First-principles data

LDA run on monoclinic CuSc5Se5S3 (Cm) (remark: doubtful: it includes the strain energy of another functional's geometry) finished: enthalpy of formation = -1.68 eV per atom
r2SCAN-L run on monoclinic ordered GaTe0.375Se0.625 (Cm) (remark: doubtful: it includes the strain energy of another functional's geometry) finished: enthalpy of formation = -0.55 eV per atom